We ran r2SCAN on the (11-20) surface of Ti6GaN [R-3] (ending in Ti over Ti and Ti) and found that its work function is 3.60 eV.

We ran r2SCAN on a (10$\bar{1}$0) slab of Zr$_{6}$PdBi$_{2}$ [P$\bar{6}$2m] (terminated by Zr over Bi) and found that its work function is 3.88 eV.

We ran r2SCAN on a (100) slab of Hf$_{2}$Co$_{3}$Si$_{4}$ [Pbcn] (terminated by Si over Hf) and found that its work function is 4.28 eV.

When a (100) slab of cubic LuCu$_{5}$ (terminated by a half-occupied layer of Cu over 2 Cu) is calculated with r2SCAN, the work function is 4.42 eV.

We ran r2SCAN on the (10-12) surface of CaGa2 [P63/mmc] (ending in Ga over Ga and 2 Ca) and found that its work function is 3.28 eV.

When a (01$\bar{1}$2) slab of Ba$_{3}$Ru$_{2}$IrO$_{9}$ [R$\bar{3}$m] (terminated by a half-occupied layer of O over BaO) is calculated with r2SCAN, the work function is 3.48 eV.

We ran r2SCAN on a (001) slab of Zr$_{4}$N [Cmce] (terminated by a half-occupied layer of N over Zr) and found that its work function is 4.24 eV.

When a (011) slab of WMo$_{3}$ [Immm] (terminated by Mo over Mo and W) is calculated with r2SCAN, the work function is 3.81 eV.

When the (101) surface of AgAsS [Pnma] (ending in S over Ag) is calculated with r2SCAN, the work function is 4.60 eV.

We ran r2SCAN+rVV10 on a (101) slab of BiIn$_{2}$S$_{4}$ [Imma] (terminated by a half-occupied layer of In over In and 4 S) and found that its work function is 5.41 eV.

When a (113) slab of Hf$_{2}$NiAl$_{8}$ [P4/mmm] (terminated by 2 Al over HfAl) is calculated with r2SCAN, the work function is 4.54 eV.

When the (100) surface of YRhPtSi2 [P4/nmm] (ending in YRhPtSi2 over YRhPtSi2) is calculated with r2SCAN, the work function is 4.28 eV.

We ran r2SCAN on a (21$\bar{3}$0) slab of Sm$_{2}$Mn$_{12}$P$_{7}$ [P$\bar{6}$] (terminated by Mn over P (out of MnP), Mn (out of MnP) and Mn) and found that its work function is 3.31 eV.

We ran r2SCAN on a (101) slab of Ba$_{2}$SrRuO$_{6}$ [I4/m] (terminated by a half-occupied layer of O over Ba, O and O) and found that its work function is 3.88 eV.

We ran r2SCAN on a (101) slab of V$_{3}$Zn$_{2}$ [I4/mmm] (terminated by Zn over V) and found that its work function is 4.16 eV.

When a (01$\bar{1}$2) slab of β-YAl$_{3}$ (terminated by Al over Y) is calculated with r2SCAN, the work function is 3.85 eV.

When a (111) slab of MnPt$_{7}$ [Fm$\bar{3}$m] (terminated by 4 Pt over MnPt$_{3}$) is calculated with r2SCAN, the work function is 5.63 eV.

When the (010) surface of Ca2RhCuGa [Imm2] (ending in Ca over RhCuGa) is calculated with r2SCAN, the work function is 2.14 eV.

We ran r2SCAN on a (0001) slab of Zr$_{2}$VFe$_{3}$ [R$\bar{3}$m] (terminated by Zr over V) and found that its work function is 3.54 eV.

When a (111) slab of SrPdSi [P2$_{1}$3] (terminated by Si over 3 Pd) is calculated with r2SCAN, the work function is 3.80 eV.

When a (10$\bar{1}$0) slab of D019 WCo$_{3}$ (terminated by 2 Co over WCo) is calculated with r2SCAN, the work function is 4.73 eV.

When a (110) slab of Y$_{4}$AuAl$_{12}$ [Im$\bar{3}$m] (terminated by 2 Al over Y$_{2}$AuAl$_{2}$) is calculated with r2SCAN, the work function is 4.41 eV.

We ran r2SCAN+rVV10 on a (001) slab of Ag$_{2}$Te$_{3}$S [Cc] (terminated by Ag over AgTe) and found that its work function is 4.93 eV.

We ran r2SCAN on a (101) slab of Sc$_{2}$Ti$_{2}$SbAs [I4mm] (terminated by Sc over As) and found that its work function is 2.97 eV.